r2SCAN+rVV10 predicts that an isolated GaN(110) slab of 9 cation planes built from the B1 (Fm-3m) phase (bare) (remark: not checked against measurements; it may have no barrier to the lower form; only metastable) has an avg. bond length of surface N (CN = 4) of 2.04 angstrom and a mean net Bader charge of surface N coordinated to 4 metal atoms of -1.45 e.
LAK on r2SCAN geometries predicts that a Zn atom (bonded to 4 O; 2.53 Å from the defect) at an O vacancy (charge +2; the missing O was bonded to 4 Zn; nearest metals Zn at 1.6 Å, Zn at 1.9 Å, Zn at 2.2 Å, Zn at 2.5 Å and Zn at 3.1 Å) in amorphous GaZnO_x (Ga/Zn = 1/5) (remark: such values missed their lab check; a learned potential made the glass; includes a lasting rearrangement of the glass) has a C_Q (e²qQ/h) of ⁶⁷Zn of 22.1 MHz.
PBEsol on r2SCAN geometries predicts that Rh migration by the interstitial mechanism in Ta (space group Im-3m) (remark: not checked against measurements; activation energies built on it missed their lab check) has an energy barrier for migration parallel to [010] of 0.07 eV and a migration barrier in all three dimensions of 0.07 eV.
a mean-field microkinetic model on optB88-vdW//rev-vdW-DF2 (worse than guessing on published processes) gives thermal AB-cycle ALD of Mo5Si3 (A = MoF6, B = SiH2Cl2) on Si-terminated Mo5Si3(110) (doses: 10 Pa for 2 s then 100 Pa for 10 s, with 5 s purges) (remark: this model missed its lab check; some by-products' volatility is assumed; saturation is unsure, as dense layers rebuild the surface; self-limited growth, off the film's composition; the amount may depend on the film's assumed reach) a net growth per cycle (GPC) of Mo at 400 °C of 3.7 atoms/nm² and a net growth per cycle (GPC) of Si at 400 °C of 7.4 atoms/nm².
HSE06 on r2SCAN geometries predicts that an In atom (bonded to 6 O at 2.09 to 2.26 Å) in amorphous mixed oxide of indium, gallium and zinc in the atomic proportions 4:1:1 (defect-free, quenched sample 6) (remark: such values missed their lab check, which had only other elements; a learned potential made the glass; the sign means little, as η is near 1) has a ¹¹⁵In C_Q of -150 MHz.
HISS gives defect complex of C_O and H near the interface of amorphous Al2O3 on amorphous In3GaZn2O8 (0.3 Å into the amorphous Al2O3 from interface 1) (remark: one site in one model; not checked against measurements) a binding energy of H relative to a free H atom (positive if bound), charge state -1 before and after binding of 4.01 eV.
HSE06 on r2SCAN+rVV10 geometries predicts that ZrO2, tetragonal, S.G. P42/nmc, cation sites 6.25% Ca and 12.5% Ta (stress-free, one quasi-random Zr26Ta4Ca2O64 cell) (remark: not checked against measurements) has a highest occupied state relative to that of the ferroelectric Pca2_1 phase (anion alignment) of -0.09 eV and a conduction band minimum relative to that of the polar Pca21 phase (aligned at the anions) of 0.02 eV.
r2SCAN meta-GGA predicts that carbon at the oxygen position paired with magnesium at the hafnium position in hafnium oxide (space group Pca2_1) (charge +2, at a 3-fold site of O, C1 symmetry, local vibrational mode: the 3rd highest of 3) (remark: may lie within the host's longitudinal optical band) has a fraction of the mode's kinetic energy on one O atom 1.30 Å from the defect C atom of 0.42, a fraction of the mode's kinetic energy on one O atom 1.32 Å from the defect C atom of 0.39 and a proportion of the vibrational mode's kinetic energy localised on the carbon of the defect of 0.15.
PBEsol on r2SCAN+rVV10 geometries gives a wurtzite Al0.67Sc0.33N(0001) capacitor with Ru(0001) electrodes under short-circuit boundary conditions (8 cation planes thick, ordered alloy with zigzag chains of the rarer cation, hcp Ru strained to fit the film, abrupt single-domain model, with 1/3 N removed for each outermost cation at its top interface) (remark: not checked against measurements; such voltages were far off in lab checks, mostly with the wrong sign) a built-in voltage Vbi (top minus bottom electron barrier, D = 0) of -0.45 V.
HSE06 hybrid DFT gives antisite carbon on the silicon sublattice paired with phosphorus at the silicon position in 4H-silicon carbide (on the quasi-cubic site of Si and the quasi-cubic site of Si, net spin 0 μB at charge +1 and 1 μB at charge 0) (remark: one charge is never the lowest (negative U); such values missed their lab check) a reorganisation energy λ for q = +1, starting at the q = 0 equilibrium geometry of 1.25 eV, a Huang–Rhys factor on the q = +1 potential energy surface, starting from the q = 0 structure of 17, an effective harmonic phonon energy of the q = +1 potential energy curve in the +1/0 configuration coordinate diagram of 72 meV, an effective harmonic phonon energy of the q = 0 potential energy curve in the +1/0 configuration coordinate diagram of 45 meV and a photoluminescence linewidth at 0 K for recombination of a valence-band hole with the defect in charge state 0 of 0.39 eV.
transition-state theory on r2SCAN+rVV10 predicts that one triplet O2 molecule in a-Na2Si2O5 (remark: not checked against measurements; a learned potential made the glass; the search can miss sites where the gas takes an electron or reacts; uncertain by an order of magnitude or more; a real film may be far more permeable; in some cells a lower path may be missing, or one of the path's saddles is unconfirmed, so the barrier may be too low) has a log₁₀[P/(mol m⁻¹ s⁻¹ Pa⁻¹)] for the dilute gas at 25 °C, 5-cell median of -36.6, a log₁₀[P/(mol m⁻¹ s⁻¹ Pa⁻¹)] for the dilute gas at 200 °C, 5-cell median of -28.8 and a log₁₀[P/(mol m⁻¹ s⁻¹ Pa⁻¹)] for the dilute gas at 400 °C, 5-cell median of -24.8.
r2SCAN with a full core hole predicts that an O atom (of a hydroxyl; neighbours Zn at 1.96 Å (which has 4 O), Zn at 2.00 Å (5 O), In at 2.29 Å (6 O); H at 1.020 Å; 1.02 Å from the defect) at interstitial H (charge +1; as a hydroxyl; nearest metals Zn at 2.4 Å, Zn at 2.4 Å, Zn at 2.5 Å, In at 2.7 Å and Zn at 2.8 Å) in amorphous mixed oxide of indium, gallium and zinc in the atomic proportions 1:1:2 (1 eV broadening, energy scale calibrated to ZnO's measured peak) (remark: such values missed their lab check; a learned potential made the glass; includes a lasting rearrangement of the glass) has a photon energy at which the O K-edge absorption cross section first reaches 0.25 Mb of 533.26 eV, an O K-edge XAS intensity-weighted average energy (IWAE, 528–548 eV) of 539.71 eV, an oxygen K-edge absorption peak energy (1st of 2 peaks) of 535.4 eV and a hν at the 2nd of 2 O K-edge absorption maxima of 540.0 eV.
RPBE gives niobium cluster containing 3 atoms, supported on titanium(0001) (lowest form found, unreacted with the surface) (remark: the same calculation in r2SCAN+rVV10 missed its lab check; the slab's magnetism may be an artefact) an energy gain per atom on clustering of isolated adatoms (positive if clustering is favorable) of 0.72 eV, an energy to remove one atom from the cluster as an isolated adatom of 1.16 eV, an E_f/atom, referenced to the bulk metal of 0.71 eV and an energy released per atom on forming the adsorbed cluster from free gas-phase atoms (positive if exothermic) of 5.68 eV.
RPBE on r2SCAN geometries predicts that potassium at the titanium position in titanium carbide (space group Fm-3m) (remark: not checked against measurements) has a dissolution energy of K with elemental bulk K and Ti as reference states of 11.54 eV.
RPBE ΔSCF on r2SCAN+rVV10 geometries gives a C atom (in C4H10AlO; bonded to 3 H and C; one of 2 alike) of the adsorbed product of the step AlMe2(OiPr) → AlMe(OiPr)* + Me* on clean TiN(100) (coverage 0.86 per nm²) (remark: not checked against measurements; the program warned about the relaxation's electronic state; the product may have lower forms; the hole is probably overscreened in this small cell; a charge-transfer final state, so the main line may lie higher) a core-level C 1s binding-energy shift (relative to C bonded to 3 H and C in gaseous AlMe2(OiPr), after adding the adsorbate-free surface's work function) of -1.39 eV.
DD-PBE0 gives an O vacancy occupied by a single H atom in amorphous In2O3, 150-atom cells (remark: a learned potential made the glass; not checked against measurements) a σ over sites of the H insertion energy per atom, from H2 gas into the vacancy, empty charge state 0, filled charge state +1, EF = CBM of 0.58 eV and a σ over sites of the H insertion energy per atom, from H2 gas into the vacancy, empty charge state +2, filled charge state +1, EF = CBM of 0.26 eV.
PBEsol ΔSCF on r2SCAN+rVV10 geometries gives a C atom (in CH3O; bonded to 3 H and O) of the adsorbed product of the step MeOH → OMe* + H* (MeOH dissociates at a bond to H) on Ru(0001), with a quarter layer of O in hcp hollows (2×2) (coverage 0.99 per nm²) (remark: the product may have lower forms) an EB(C 1s) (EF = 0, calibrated to one experimental line) of 285.74 eV.
r2SCAN-D4//ωB97X-D3(BJ) predicts that the gas-phase ligand-exchange reaction RhCl3 + SiH2Cl2 → RhHCl2 + SiHCl3 (remark: not checked against measurements; a ground state's spin is unsure) has a ΔH_rxn at 298 K of -118.2 kJ mol⁻¹.
r2SCAN ΔSCF on r2SCAN+rVV10 geometries gives a surface Zr atom (bonded to 6 O, and to Cl of the adsorbate; 1.5 Å below the adsorbate-free surface's top heavy atom; one of 2 alike) beside intact adsorbed HfCp2Cl2 on hydroxylated monoclinic ZrO2(-111), with 4.5 bridging OH per nm² (coverage 0.75 per nm²) (remark: its lab check passed, but had no case like this; partly dissociated, with a bond stretched by over 18%; its calibration, in a metal, may not carry over; at best metastable, as a reacted form is lower; a bond of the surface opens; less sure for a transition metal in a compound) a Zr 3d5/2 binding energy (referenced to the vacuum level of the adsorbate-free surface, calibrated to one measured line) of 186.20 eV.
HSE06 ΔSCF on r2SCAN+rVV10 geometries predicts that a C atom (in C3H7Cl2Si; bonded to 2 H, C and Si) of reacted Si(nPr)Cl3 (split into C3H7Cl2Si (on Cu and O) and Cl (on Cu)) on clean Cu2O(111) (coverage 0.81 per nm²) (remark: not checked against measurements; another termination may be more stable; the surface is metastable, as it has a lower form; includes a rearrangement of the slab; other products may be lower) has a core-level C 1s binding-energy shift (relative to C bonded to 2 H, C and Si in gaseous Si(nPr)Cl3) of -0.58 eV.
HSE06 on r2SCAN geometries predicts that an O atom (bonded to 2 In and 1 Ga; to 3 In and 1 Ga without the defect; 1.44 Å from the defect) at interstitial H (charge -1; as a hydroxyl; nearest metals Zn at 2.3 Å, In at 2.5 Å, Zn at 2.5 Å, In at 2.7 Å and In at 3.0 Å) in amorphous mixed oxide of indium, gallium and zinc in the atomic proportions 3:1:1 (remark: such values missed their lab check; a learned potential made the glass; metals trap two of the electrons, and in HSE06 such forms are almost never as stable as charge +1) has a ¹⁷O QCC (C_Q) of 2.77 MHz.
TASK on r2SCAN+rVV10 geometries gives substitutionally doped 2H-MoS2 (P63/mmc, Te on S, site fraction 6.25%, N_Te = 2.3×10²¹ cm⁻³) (bulk layered crystal, periodic array of neutral dopants, at the undoped r2SCAN+rVV10 lattice, no spin-orbit coupling) (remark: not checked against measurements) an energy of the conduction valley at K relative to the valley between Γ and K (undoped host) of -0.072 eV and a change on doping in the energy of the conduction valley at K relative to the valley between Γ and K of 0.160 eV.
HSE06 ΔSCF on r2SCAN+rVV10 geometries gives a Cl atom (bonded to Ta; 4.2 Å above the adsorbate-free surface's top heavy atom) of intact adsorbed TaCl5 on clean anatase TiO2(101) (coverage 0.86 per nm²) (remark: its lab check passed, but had no case like this) a Cl 2p3/2 binding energy (referenced to the vacuum level of the adsorbate-free surface, calibrated to one measured line) of 203.92 eV.
HISS gives a Si dangling bond (backed by two Si and one Ge, a centre of the Pb family) with added Cl near the interface of SiO2 on strained Si0.75Ge0.25(001), lattice-matched in-plane to Si (0.9 Å into the Si0.75Ge0.25 from interface 1) (remark: one site in one model; the site was built around H, so may be tight; a lower structure may be missing; not checked against measurements) a binding energy of Cl relative to a free Cl atom (positive if bound), charge state 0 before and after binding of 3.87 eV, a binding energy of Cl in the p-type limit (EF at the Si0.75Ge0.25 VBM, free-atom reference, positive if bound) of 3.87 eV, an energy released on binding a free Cl atom with the Fermi level in the middle of the Si0.75Ge0.25 band gap of 3.87 eV and an energy cost of removing the bound Cl as a free atom with EF at the conduction band edge of Si0.75Ge0.25 of 3.58 eV.
HISS gives the V_Si-H complex near the interface of SiO2 on polar 4H-SiC faces (0.7 Å into the 4H-SiC from interface 1, the Si face, (0001), of 4H-SiC against SiO2) (remark: one site in one model; a metastable level in HSE06; the passivant doesn't stay bonded at the defect; the defect moves or rebonds away from this site; includes a wider rearrangement of the stack; its depth differs with its charge; the same calculation in HSE06 missed its lab check) a thermodynamic charge-state transition energy (+3/+2) measured from the valence band top of 4H-SiC of 1.31 eV.
r2SCAN+rVV10 gives a shorted FeCAP made of (001)-oriented Pca21 Hf0.5Zr0.5O2 and (111)-oriented, titanium-terminated TiN electrodes (8 cation planes thick, ordered alloy, rock-salt TiN strained to fit the film, abrupt single-domain model, polarization counted from cubic fluorite, with Nb in place of the metal of the electrode's first plane at its top interface, at the top electrode) (remark: this method missed its lab check; includes any change in the interface's bonding) a change in electron Schottky barrier height on polarization reversal (P away from minus toward the electrode) of -0.82 eV and a λ_eff of -0.065 angstrom.
DFT (PBEsol) predicts that the band of the skeletal bend at C bonded to three C and Ru (the lower in wavenumber of 2 such; one mode per cell) at the reacting site after the step Ru(dmbd)(CO)3 → Ru(dmbd)(CO)2* + CO (dmbd = 2,3-dimethylbutadiene) on (0001)-oriented α-Al2O3 with a hydroxylated surface (15.3 bridging OH sites/nm²) (1.4 nm² cell) (remark: not checked against measurements; the product may have lower forms) has a per-cell infrared absorption intensity for light polarized normal to the surface of 1.6 km/mol.
DFT (PBEsol) gives the nitrogen-vacancy (NV) center in diamond (carbon) (in the lowest form on its migration path) (remark: a rival form or path lies close; the same calculation in r2SCAN missed its lab check) a V_rel (q = -1, EF = VBM) of -0.1 Å^3 and a relaxation volume (charge state -1, electron reservoir at the CBM) of -0.9 Å^3.
optB88-vdW on rev-vdW-DF2 geometries predicts that an ordered monolayer of the phosphonic acid C12H27O3P (R-PO(OH)2 → RPO3* + H2, R = dodecyl) on clean nickel (111) surface (3.85 molecules per nm², 1 per cell) (remark: this kind of calculation missed its lab check; such changes were mostly too negative; noisy by about 0.05 eV) has a WF shift vs. uncoated substrate of -0.64 eV.
PBEsol on r2SCAN geometries gives Ti dissolved in divanadium nitride (space group P-31m) (rich limits set by the pure elements or spontaneous vacancies, ignoring other compounds) (remark: not checked against measurements; this route is in doubt) an activation energy for interstitial diffusion at equilibrium under V-rich conditions, referenced to the most stable site of 6.75 eV and an activation energy for interstitial diffusion at equilibrium under N-rich conditions, referenced to the most stable site of 8.43 eV.
ωB97M-V/SMD//B3LYP-D4 gives the first transition state in the aqueous cleavage of the Ti-O bond of Ti(OH)3-OSi(OH)3 (a cluster model of a silicate of Ti) by HF (3 further explicit waters, etchant at 1 mol/L, a path on which the metal first binds the new group; at this point: Ti-F forms) a bond order (Wiberg) of the Ti–O linkage to the departing fragment of 0.77, an IAO atomic charge at the Ti centre of 1.41 e, a q_IAO(leaving O) of -0.94 e and a Wiberg bond index (WBI) for the incipient Ti–F bond of 0.15.
r2SCAN+rVV10 predicts that the reaction O-SiH2Me* + O → O-SiH2(CH2)* + OH (hydrogen abstraction by a radical; following O-H* + SiH3Me → O-SiH2Me* + H2; the grafted Si is bonded to one O of the surface) on OH-terminated α-cristobalite SiO2(101) with 4.9 OH nm⁻² as single silanols (1.63 nm² cell) has a highest occupied orbital energy E_HOMO of the unreacted slab (vacuum level at zero) of -7.92 eV, a vacuum-referenced LUMO level of the slab prior to the reaction of -1.47 eV, a vacuum-aligned highest occupied eigenvalue of the slab in the final state without any gas-phase product of -6.52 eV and an energy of the slab's lowest unoccupied state relative to the vacuum level after reaction and removal of any gas-phase product of -3.44 eV.